Within r2SCAN with HSE06 band edges, nitrogen on the sulfur site in CuInS4Si [I-4] is found to have an unpaired electron count at charge 0 of 1 and an unpaired electron count at charge -1 of 0.00.
the N2NaNb (0001) surface [R-3m] (half a layer of Na termination above N, from the bulk band edges) was studied in r²SCAN (remark: The ionisation energy lies outside the usual range, so it may be wrong), where its ionization potential equals 1.20 eV.
the Br3CsCu (011) surface [C2221] (Br termination above Cu (out of CuBr), half a layer of Br, Br (out of CuBr) and Br, from the bulk band edges) was studied in HSE, where its EA equals 5.44 eV.
The tellurium self-interstitial in OTeZr [P4/nmm] (under the most favorable growth conditions for the defect) was studied in r2SCAN+rVV10 with HSE06 band edges, where its formation energy for EF in the middle of the band gap equals 1.29 eV.